| crystal | symmetry | system | functional | result |
|---|---|---|---|---|
| CoAgAl2 | P4/mmm, no. 123 | +2% uniaxial deformation along [001] | MACE-MPA-0 (machine-learned potential) | energy relative to the unstrained cell 0.952 meV/atom; uniaxial stress, positive in tension 1.074 GPa |
| 4H-SiC | - | -0.75% equibiaxial strain in (0001) | CHGNet 0.3.0+D3(BJ) (machine-learned potential) | energy relative to the unstrained cell 1.351 meV/atom; mean in-plane stress, positive in tension -3.085 GPa |
| ordered Cd0.5Hg0.5S | R3m, no. 160 | +1.2% equibiaxial strain in (0001) | PET-OMAD-S (machine-learned potential) | energy relative to the unstrained cell 2.045 meV/atom; mean in-plane stress, positive in tension 1.114 GPa |
| Sn3PbSe2Te2 | I4/mmm | +3% biaxial strain in the (001) plane | DFT-LDA | energy relative to the unstrained cell 21.40 meV/atom; mean in-plane stress, positive in tension 3.850 GPa |
| ZnCdSe2 | P3m1 | +3.6% biaxial strain in the (0001) plane | MACE-MPA-0 (machine-learned potential) | energy relative to the unstrained cell 18.14 meV/atom; mean in-plane stress, positive in tension 2.878 GPa |
| ordered Hf0.5Zr0.25Ti0.25Se2 | P-3m1, no. 164 | +2.4% equibiaxial strain in (0001) | optB88-vdW | energy relative to the unstrained cell 11.39 meV/atom; mean in-plane stress, positive in tension 2.872 GPa |
| ordered ZnSn0.5Ge0.5N2 | Pc, no. 7 | -2% uniaxial deformation along [100] | DFT (PBEsol) | energy relative to the unstrained cell 4.268 meV/atom; uniaxial stress, positive in tension -5.350 GPa |
| BiScO3 | Pnma, no. 62 | [100] axis strained by +3%, remaining dimensions unchanged | SevenNet-l3i5 (machine-learned potential) | energy relative to the unstrained cell 8.311 meV/atom; uniaxial stress, positive in tension 6.469 GPa |
| Ti4MoN5 | R-3m | -1.5% uniaxial strain along [0001] | PET-OMAD-S (machine-learned potential) | energy relative to the unstrained cell 1.521 meV/atom; uniaxial stress, positive in tension -3.531 GPa |
| MnZnTiO4 | Imma, no. 74 | -0.75% uniaxial deformation along [001] | SevenNet-0 (machine-learned potential) | energy relative to the unstrained cell 0.217 meV/atom; uniaxial stress, positive in tension -0.780 GPa |
| Ta2NbW2C5 | R-3m | -1.5% biaxial strain in the (0001) plane | DFT (PBEsol) | energy relative to the unstrained cell 10.23 meV/atom; mean in-plane stress, positive in tension -10.24 GPa |
| delta-WN | P-6m2, no. 187 | -0.75% uniaxial deformation along [11-20] | MACE-MPA-0 (machine-learned potential) | energy relative to the unstrained cell 0.972 meV/atom; uniaxial stress, positive in tension -4.269 GPa |
| ordered Cd0.5Zn0.5S0.5Se0.5 | P3m1, no. 156 | -2.4% uniaxial deformation along [0001] | DFT-LDA | energy relative to the unstrained cell 3.895 meV/atom; uniaxial stress, positive in tension -2.174 GPa |
| InGa7PAs7 | Cm | +3% biaxial strain in the (001) plane, other dimensions held | DFT (PBE) | energy relative to the unstrained cell 17.50 meV/atom; mean in-plane stress, positive in tension 3.771 GPa |
| RuO4 | C2/c | -0.8% uniaxial strain along [001] | PET-OMAD-S+D3(BJ) (machine-learned potential) | energy relative to the unstrained cell 0.029 meV/atom; uniaxial stress, positive in tension -0.107 GPa |
| calcite-type VBO3 | - | -0.5% equibiaxial strain in (0001) | MACE-MPA-0 (machine-learned potential) | energy relative to the unstrained cell 0.629 meV/atom; mean in-plane stress, positive in tension -2.160 GPa |
| wurtzite AlN | P63mc | +1.2% biaxial strain in the (0001) plane | MEAM (force field) | energy relative to the unstrained cell 3.221 meV/atom; mean in-plane stress, positive in tension 4.002 GPa |
| ferroelectric LiTaO3 | R3c, no. 161 | +1% uniaxial deformation along [11-20] | CHGNet 0.3.0 (machine-learned potential) | energy relative to the unstrained cell 0.504 meV/atom; uniaxial stress, positive in tension 1.459 GPa |
| ordered Hf0.75Zr0.25O2 | Amm2, no. 38 | +1% uniaxial deformation along [001] | DFT (PBEsol) | energy relative to the unstrained cell 0.904 meV/atom; uniaxial stress, positive in tension 3.018 GPa |
| BaNCSCl | P21/m | +3% uniaxial strain along [010], other dimensions held | PET-OMat-S+D3(BJ) (machine-learned potential) | energy relative to the unstrained cell 2.660 meV/atom; uniaxial stress, positive in tension 1.209 GPa |
| ReRu | P3m1, no. 156 | biaxially strained by +3% in the (0001) plane, cell otherwise fixed | PET-OMat-S (machine-learned potential) | energy relative to the unstrained cell 56.73 meV/atom; mean in-plane stress, positive in tension 19.40 GPa |
| HP3-SiS2 | - | +1.6% equibiaxial strain in (001) | r2SCAN meta-GGA | energy relative to the unstrained cell 0.585 meV/atom; mean in-plane stress, positive in tension 0.419 GPa |
| WTiO4 | Pmmm, no. 47 | -1.5% equibiaxial strain in (100) | PET-OMAD-S (machine-learned potential) | energy relative to the unstrained cell 6.014 meV/atom; mean in-plane stress, positive in tension -6.115 GPa |
| ordered CuIn0.5Ga0.5O2 | P-3m1, no. 164 | -1.2% equibiaxial strain in (0001) | DFT (PBE) | energy relative to the unstrained cell 2.336 meV/atom; mean in-plane stress, positive in tension -2.511 GPa |